DFT results

| compound | symmetry | method | electronic permittivity, as AMSET was given it |
|---|---|---|---|
| β-NaFeO2-type MgSnN$_2$ | - | perturbation theory (r²SCAN) | 5.5 |
| MgAl$_2$SiN$_4$ | I$\bar{4}$2m, tetragonal | perturbation theory (r²SCAN) | 4.2 |